Relaxed structures from a DFT study of the etch step (*Si)2(*SiH)SiH → the surface without it + SiH2(g) (SiH2 leaving, with its neighbour's H) on Si(100)-(2×1), with one H on each dimer atom

They can include metastable forms, forms that only their symmetry keeps from distorting, and reference structures, such as a clean host or a free molecule. Many lattices were held, and may come from another functional. Learned potentials proposed many of the starting structures, and made any amorphous part.

A slab (24 H and 56 Si atoms), relaxed in r2SCAN+rVV10 with the first 32 atoms held:
80
Lattice="10.8715 0 0 0 10.8715 0 0 0 25" pbc="T T F"
H 0.806 0.806 6.005
H 6.239 0.804 6
H 1.912 1.912 6.005
H 7.35 1.914 6
H 3.524 3.524 6.005
H 8.957 3.522 6
H 4.63 4.63 6.005
H 10.068 4.632 6
H 0.804 6.239 6
H 6.242 6.242 6.005
H 7.348 7.348 6.005
H 1.914 7.35 6
H 3.522 8.957 6
H 8.959 8.959 6.005
H 4.632 10.068 6
H 10.066 10.066 6.005
Si 0 0 6.928
Si 5.436 0 6.928
Si 2.718 2.718 6.928
Si 8.154 2.718 6.928
Si 0 5.436 6.928
Si 5.436 5.436 6.928
Si 2.718 8.154 6.928
Si 8.154 8.154 6.928
Si 4.077 1.359 8.287
Si 9.513 1.359 8.287
Si 1.359 4.077 8.287
Si 6.795 4.077 8.287
Si 4.077 6.795 8.287
Si 9.513 6.795 8.287
Si 1.359 9.513 8.287
Si 6.795 9.513 8.287
Si 8.133 0.02 9.634
Si 5.461 2.693 9.643
Si 10.867 2.739 9.644
Si 8.156 5.419 9.645
Si 2.689 5.465 9.643
Si 0.024 8.13 9.639
Si 5.415 8.157 9.644
Si 2.736 10.868 9.644
Si 4.074 4.079 10.911
Si 9.512 9.511 10.909
Si 1.384 1.386 10.962
Si 9.512 4.08 11.04
Si 6.767 6.769 10.965
Si 4.074 9.513 11.041
Si 6.803 1.352 11.068
Si 1.355 6.8 11.085
Si 0.002 0.002 12.225
Si 8.151 8.152 12.228
Si 2.754 2.779 12.304
Si 5.373 5.399 12.307
Si 8.187 2.711 12.435
Si 5.442 10.84 12.435
Si 10.837 5.431 12.451
Si 2.723 8.189 12.453
Si 9.597 1.288 13.707
Si 4.092 1.403 13.729
Si 1.394 4.055 13.75
Si 6.752 4.059 13.73
Si 9.426 6.868 13.716
Si 6.864 9.43 13.709
Si 1.284 9.6 13.715
Si 4.098 6.759 13.752
Si 4.813 3.342 14.794
Si 2.231 0.531 14.91
Si 0.51 2.22 14.936
Si 7.623 5.922 14.91
Si 5.933 7.643 14.938
Si 10.351 8.674 14.927
Si 8.649 10.377 14.919
Si 2.492 5.659 15.068
H 1.438 6.713 15.267
H 2.596 0.156 16.308
H 0.13 2.564 16.337
H 7.997 5.558 16.308
H 5.591 8.022 16.34
H 10.697 8.33 16.336
H 8.273 10.755 16.313
H 2.906 5.243 16.429

A slab (22 H and 55 Si atoms), relaxed in r2SCAN+rVV10 with the first 32 atoms held:
77
Lattice="10.8715 0 0 0 10.8715 0 0 0 25" pbc="T T F"
H 0.806 0.806 6.005
H 6.239 0.804 6
H 1.912 1.912 6.005
H 7.35 1.914 6
H 3.524 3.524 6.005
H 8.957 3.522 6
H 4.63 4.63 6.005
H 10.068 4.632 6
H 0.804 6.239 6
H 6.242 6.242 6.005
H 7.348 7.348 6.005
H 1.914 7.35 6
H 3.522 8.957 6
H 8.959 8.959 6.005
H 4.632 10.068 6
H 10.066 10.066 6.005
Si 0 0 6.928
Si 5.436 0 6.928
Si 2.718 2.718 6.928
Si 8.154 2.718 6.928
Si 0 5.436 6.928
Si 5.436 5.436 6.928
Si 2.718 8.154 6.928
Si 8.154 8.154 6.928
Si 4.077 1.359 8.287
Si 9.513 1.359 8.287
Si 1.359 4.077 8.287
Si 6.795 4.077 8.287
Si 4.077 6.795 8.287
Si 9.513 6.795 8.287
Si 1.359 9.513 8.287
Si 6.795 9.513 8.287
Si 8.136 0.018 9.635
Si 5.483 2.67 9.62
Si 10.863 2.743 9.649
Si 2.685 5.469 9.637
Si 5.411 8.163 9.649
Si 10.87 8.155 9.63
Si 8.169 5.415 9.659
Si 2.739 10.856 9.659
Si 4.098 4.055 10.846
Si 9.499 9.524 10.938
Si 1.379 1.388 10.956
Si 1.324 6.83 11.046
Si 6.765 6.775 10.957
Si 6.813 1.341 11.072
Si 9.533 4.082 11.082
Si 4.071 9.491 11.083
Si 0.001 0.025 12.245
Si 8.129 8.151 12.247
Si 2.781 2.789 12.252
Si 5.363 5.373 12.252
Si 8.178 2.711 12.456
Si 0.011 5.478 12.476
Si 2.675 8.142 12.478
Si 5.444 10.846 12.456
Si 9.651 1.359 13.74
Si 4.106 1.459 13.721
Si 6.694 4.048 13.722
Si 1.68 4.284 13.693
Si 3.869 6.473 13.695
Si 9.407 6.872 13.739
Si 6.795 9.374 13.742
Si 1.281 9.62 13.738
Si 2.256 0.58 14.898
Si 0.668 2.399 14.906
Si 4.8 3.354 14.935
Si 7.575 5.897 14.898
Si 5.756 7.485 14.907
Si 10.341 8.686 14.942
Si 8.638 10.389 14.937
H 2.612 0.225 16.303
H 0.267 2.698 16.313
H 7.93 5.54 16.304
H 5.458 7.884 16.315
H 10.705 8.322 16.343
H 8.275 10.753 16.339
